Calculated properties

When the reaction Ir(C2H4)2(acac)* → Ir(C2H4)(acac)* + C2H4* on Ir(211) precovered with 2.2 B per nm² (1.82 nm² cell, acac: acetylacetonate) is calculated with harmonic transition-state theory on RPBE//rev-vdW-DF2 (remark: it may split as it lands; DFT didn't follow the whole path; may be too fast, as any rise to the separated fragments isn't counted), the log10 of the forward rate constant in s⁻¹ (200 °C) is 11.4, the log10 of the forward rate constant in s⁻¹ (300 °C) is 11.8 and the log10 of the forward rate constant in s⁻¹ (400 °C) is 12.1. When an O atom (bonded to 3 Ga; 2.68 Å from the defect) (the higher in coupling of 2 such) at an O vacancy holding two H (charge 0; as two H on metals; the missing O was bonded to 3 Ga; nearest metals Ga at 1.9 Å, Ga at 2.0 Å, Ga at 2.1 Å, Ga at 3.7 Å and Ga at 3.9 Å) in amorphous In-Ga mixed oxide with a molar In-to-Ga ratio of 1:5 is calculated with LAK on r2SCAN geometries (remark: such values missed their lab check; a learned potential made the glass), the quadrupole coupling C_Q of ¹⁷O is 4.85 MHz. When an isolated Bi adatom on Rh(110) is calculated with PBEsol (remark: the same calculation in r2SCAN+rVV10 missed its lab check on barriers), the hopping diffusion barrier in the easiest direction is 0.547 eV, the hopping diffusion barrier in the second easiest direction is 1.424 eV and the barrier for exchange with a surface atom is 1.202 eV. We ran CCSD(T)//PBE0-D3(BJ) on the gas-phase reaction Cd(NEtMe)2 → Cd(NEtMe) + NEtMe (remark: not checked against measurements; the program warned about an electronic state) and found that its bond dissociation enthalpy at 298 K is 227.6 kJ/mol. We ran r2SCAN+rVV10 on one Cd adatom on free-standing monolayer h-BN with a tetravacancy (one N and its three neighbours removed) with O substituted at all 6 rim sites (at its adsorption site) (remark: this method missed its lab check) and found that its distance from the sheet's mid-plane is 2.24 Å. When S diffusing interstitially in MgO (magnesium oxide) [Fm-3m, cubic] (path: the lowest for long-range travel, charge 0) is calculated with HSE06 (remark: not checked against measurements), the migration barrier is 1.11 eV. When Mo5Si3-on-Mo5Si3(110) thermal ALD (Si-terminated starting surface, MoF6 pulse then SiH2I2 pulse) (doses: 10 Pa for 2 s then 100 Pa for 10 s, with 5 s purges) is calculated with a mean-field microkinetic model on rev-vdW-DF2 (worse than guessing on published processes) (remark: this model missed its lab check; some by-products' volatility is assumed; saturation is unsure, as dense layers rebuild the surface; by-products leave only because the model's crowding weakens their binding; self-limited growth, off the film's composition; the amount may depend on the film's assumed reach), the net Mo growth per cycle (300 °C) is 8.1 atoms/nm², the net Si growth per cycle (300 °C) is 16 atoms/nm², the net Mo growth per cycle (400 °C) is 8.9 atoms/nm² and the net Si growth per cycle (400 °C) is 18 atoms/nm². We ran LAK on r2SCAN geometries on anatase TiO2 (I41/amd) with W on 6.25% of the Ti sites (1.8×10²¹ cm⁻³) (periodic array of neutral dopants, at the undoped r2SCAN lattice, no spin-orbit coupling) (remark: not checked against measurements) and found that its mean energy of the majority-spin W d level in the conduction band (above the valence band edge) is 3.20 eV, its bottom of the majority-spin W d level in the conduction band (above the valence band edge) is 2.49 eV, its top of the majority-spin W d level in the conduction band (above the valence band edge) is 3.59 eV, its filling of the majority-spin W d level in the conduction band is 60 % and its share on W of the majority-spin W d level in the conduction band is 41 %. When a Zn atom (bonded to 4 O at 1.90 to 2.13 Å) in amorphous InGaZnO_x (In/Ga/Zn molar ratio 1/1/2) (no defects, quench #8) is calculated with HSE06 on r2SCAN geometries (remark: such values missed their lab check; a learned potential made the glass), the quadrupole coupling C_Q of ⁶⁷Zn is 30.7 MHz. When an O vacancy with 2 N in place of 2 O beside it near the interface of amorphous SiO2 on amorphous InGaZnO4 (6.4 Å into the amorphous InGaZnO4 from interface 1) is calculated with HSE06 (remark: one site in one model), the net spin moment (charge state +4) is 2 μB and the largest Hirshfeld spin of one atom, on N (charge state +4) is 1.04 μB. We ran r2SCAN+rVV10//rev-vdW-DF2 on an adlayer of atomic P on Al/Cu-terminated θ-CuAl2(101) (1.41 nm² cell) (remark: not checked against measurements; the surface itself rearranges; at best metastable in rev-vdW-DF2; may be far too high, as forms that rebuild the surface were set aside) and found that its mean formation energy per adsorbate (14.9 per nm², against PH3(g) and H2(g)) is -0.33 eV. When *CH3OH → *CH2OH + *H on CO*-precovered Mo(321), 9.0 CO* nm⁻² (cell cross-section 1.11 nm^2) is calculated with harmonic transition-state theory on optB88-vdW//rev-vdW-DF2 (remark: the same calculation in rev-vdW-DF2 missed its lab check on clean surfaces' barriers; the layer has a lower arrangement that the search missed; the search may have missed a lower arrangement of the layer), the log10 of the forward rate constant in s⁻¹ (200 °C) is -2.1, the log10 of the forward rate constant in s⁻¹ (300 °C) is 0.4 and the log10 of the forward rate constant in s⁻¹ (400 °C) is 2.1.